CdZnSSe(11$\bar{2}$0) surface in R3m, d$_{slab}$ = 8.0 Å by PET-OMat-S (machine-learned potential) → surface energy per unit area 0.20 J/m2
VFeSb(110) surface in F$\bar{4}$3m, d$_{slab}$ = 6.1 Å by MACE-MPA-0 (machine-learned potential) → surface energy per unit area 1.31 J/m2
LaYO3 in P-3m1, (11-20) surface, 3.8 Å film by MACE-MPA-0 (machine-learned potential) → surface energy per unit area 0.94 J/m2
Al2AsBi in R3m, (11-20) surface, 8.6 Å film by PBE → surface energy per unit area 0.41 J/m2
hcp Zn(10$\bar{1}$0) surface, d$_{slab}$ = 6.8 Å by LDA (remark: doubtful: it includes the strain energy of another functional's geometry) → surface energy per unit area 1.48 J/m2; vs experiment: Zn (P63/mmc): mean surface energy 0.83 J/m² (solid at melting point)
CuPt-ordered GaP$_{0.5}$As$_{0.5}$(11$\bar{2}$0) surface in R3m, d$_{slab}$ = 8.0 Å by PBE → surface energy per unit area 0.62 J/m2
In$_{3}$Al$_{2}$PAs$_{4}$(11$\bar{2}$0) surface in R3m, d$_{slab}$ = 8.4 Å by PBEsol (remark: doubtful: it includes the strain energy of another functional's geometry) → surface energy per unit area 0.62 J/m2
Ba$_{2}$LaSbO$_{6}$(010) surface in C2/m, d$_{slab}$ = 9.1 Å by PBEsol → surface energy per unit area 1.27 J/m2